Simulation summary

Compound & Space group & System & Theory & Remark & Result \\
\hline
Ru(0001) (clean surface) & - & C atom (in CH3Zn; bonded to 3 H and Zn) of reacted ZnMe2 (split into CH3Zn (on Ru) and CH3 (on Ru)), surface coverage 0.99 nm⁻² & r2SCAN ΔSCF on r2SCAN+rVV10 geometries & not checked against measurements; other products may be lower & initial-state part of the C 1s shift (relative to C bonded to 3 H and Zn in gaseous ZnMe2, after adding the adsorbate-free surface's work function) 0.45 eV \\
dried a-SiO2 slab with a free OH coverage of 1.4 nm⁻² and strained Si exposed at the surface & - & C atom (bonded to H and 2 N; C-N 1.33 Å) of intact adsorbed 1,2,4-triazole, surface coverage 0.69 nm⁻² & r2SCAN ΔSCF on r2SCAN+rVV10 geometries & not checked against measurements; one small patch, and a learned potential made the glass; the surface is metastable, as it has a lower form & initial-state part of the C 1s shift (relative to C bonded to H and 2 N in gaseous triazole, 1.32 and 1.34 Å from its heavy neighbours) 2.49 eV \\
Mo(110) (clean surface) & - & C atom (in C2H6In; bonded to 3 H and In) of the adsorbed product of the step InMe3 → InMe2* + Me*, surface coverage 0.89 nm⁻² & r2SCAN ΔSCF on r2SCAN+rVV10 geometries & not checked against measurements; the product may have lower forms & initial-state part of the C 1s shift (relative to C bonded to 3 H and In in gaseous InMe3, after adding the adsorbate-free surface's work function) 0.94 eV \\
bare TiN(100) & - & C atom (bonded to 2 H and 2 C; one of 2 alike) of intact adsorbed BuNH2, coverage 0.86 per nm² & r2SCAN ΔSCF on r2SCAN+rVV10 geometries & not checked against measurements & initial-state part of the C 1s shift (relative to C bonded to 2 H and 2 C in gaseous BuNH2, 1.52 and 1.52 Å from its heavy neighbours, after adding the adsorbate-free surface's work function) 0.66 eV \\
α-Al2O3 & R-3c & C on O's site next to C on O's site, charge +2, atom: C with 1 C at 1.25 Å and 3 Al at 2.01 to 2.13 Å, part of the defect & r2SCAN ΔSCF & such values missed their lab check & initial-state part of the C 1s shift (relative to C on Al's site at charge +1) -6.41 eV \\